Simulation summary

SG4 run on In₂Sn (C2/m, monoclinic) finished: E_form = -0.04 eV atom⁻¹
optB88-vdW run on SbAsS₂F₂ (Pmn2₁, orthorhombic) finished: E_form = -1.28 eV atom⁻¹
DFT (r2SCAN) run on GaAlN2 (Pmm2) finished: E_form = -1.13 eV atom⁻¹
DFT (LDA) run on Fe₂O₃ (R-3c, rhombohedral) (remark: doubtful: it includes the strain energy of another functional's geometry) finished: E_form = -1.63 eV atom⁻¹; vs measured: formation enthalpy -822.2 kJ/mol, or -1.704 eV/atom (trigonal, 293 K)
WC run on Na₂HgBr₂I₂ (P1, triclinic) (remark: doubtful: it includes the strain energy of another functional's geometry) finished: E_form = -1.07 eV atom⁻¹
PET-OMat-S (machine-learned potential) run on Ca₄Co₄BCSi₂ (C2/m, monoclinic) finished: E_form = -0.30 eV atom⁻¹
DFT (r2SCAN) run on HfSnSe₄ (P2/m, monoclinic) (remark: doubtful: it includes the strain energy of another functional's geometry) finished: E_form = -0.94 eV atom⁻¹
BEEF-vdW run on LiPd₂Sn (Fm-3m, cubic) finished: E_form = -0.63 eV atom⁻¹
MACE-MPA-0 (machine-learned potential) run on Rb₂TeBr₄I₂ (C2/m, monoclinic) finished: E_form = -1.14 eV atom⁻¹
TPSS run on SrZrO₃ (R-3c, rhombohedral) finished: E_form = -3.37 eV atom⁻¹; vs measured: SrZrO3 (Pnma): formation enthalpy -1767.3 kJ/mol, or -3.6634 eV/atom (298 K)
DFT-PBEsol run on Zr₃MoRu₂ (P4/mmm, tetragonal) finished: E_form = -0.41 eV atom⁻¹
DFT (r2SCAN) run on Ca₃Zn₃Bi₂SbH₃ (R3, rhombohedral) finished: E_form = -0.56 eV atom⁻¹
DFT (LDA) run on YCuAu2 (I4/mmm) (remark: doubtful: it includes the strain energy of another functional's geometry) finished: E_form = -0.49 eV atom⁻¹
SevenNet-l3i5 (machine-learned potential) run on Ag₂NaInBr₄ (P2/m, monoclinic) (remark: doubtful: it relaxed to a cell whose proportions differ from the given one's by over 8%) finished: E_form = -0.77 eV atom⁻¹
DFT (LDA) run on ordered AgAlSe₁.₅Te₀.₅ (C2, monoclinic) (remark: doubtful: it includes the strain energy of another functional's geometry) finished: E_form = -0.48 eV atom⁻¹
WC run on SbScF₆ (R-3, rhombohedral) finished: E_form = -3.14 eV atom⁻¹
MS1 run on Zr₃Pd₄As₄ (I-42m, tetragonal) finished: E_form = -0.83 eV atom⁻¹
r2SCAN+SOC run on ZrAuPdAl (F-43m, cubic) finished: E_form = -0.73 eV atom⁻¹
SevenNet-0 (machine-learned potential) run on Sr2PdPtO6 (P312) finished: E_form = -1.46 eV atom⁻¹
hybrid DFT (HSE06) run on HfZr3CN3 (P3m1) (remark: doubtful: it includes the strain energy of another functional's geometry) finished: E_form = -1.55 eV atom⁻¹
hybrid DFT (HSE06) run on In₃BAs₃Sb (Pm, monoclinic) finished: E_form = 0.02 eV atom⁻¹
DFT (r2SCAN) run on CaLa₂PtN (P4/mmm, tetragonal) finished: E_form = -0.97 eV atom⁻¹
rVV10 run on HfP₂O₆F₂ (P-3m1, trigonal) finished: E_form = -2.82 eV atom⁻¹
PET-MAD-S 1.6 (machine-learned potential) run on ordered InP₀.₄As₀.₂Sb₀.₄ (I-4m2, tetragonal) finished: E_form = -0.29 eV atom⁻¹